| formula | space group | method | result |
|---|---|---|---|
| La4PdCu | P4/mcc | r2SCAN | n(La 5d) per atom summed over filled states 2.3; DOS-weighted average of E − EF over occupied La 5d states -1.27 eV; n(La 4f) per atom summed over filled states 0.1; DOS-weighted average of E − EF over occupied La 4f states -1.25 eV; n(Pd 4d) per atom summed over filled states 9.2; DOS-weighted average of E − EF over occupied Pd 4d states -3.31 eV |
| Zr-Rh-Ga compound ZrRhGa5 | P4/mmm | r2SCAN | formation energy -0.56 eV per atom |
| Sr-In-Sn compound Sr4InSn3 | Pmm2 | r2SCAN | average Bader volume of Sr 22.9 Å^3; average Bader volume of In 46.4 Å^3; average Bader volume of Sn 48.0 Å^3 |
| CuGa2GeO6 | P1 | r2SCAN | Pugh ratio (K/G) 2.50; compressional wave velocity 6.90 km/s; shear sound velocity 3.52 km/s; average acoustic velocity 3.95 km/s; TD 550 K; minimum phonon thermal conductivity 1.7 W m⁻¹ K⁻¹ |